Simulation summary

GGA-PBEsol gives MgCaAl4O8 (F-43m) a polycrystalline shear modulus in the Voigt-Reuss-Hill approximation of 66.87 GPa, an E_Hill of 178.4 GPa, a stiffness matrix element C11 of 226.4 GPa, a stiffness matrix element C12 of 155.5 GPa and a stiffness matrix element C44 of 102.1 GPa.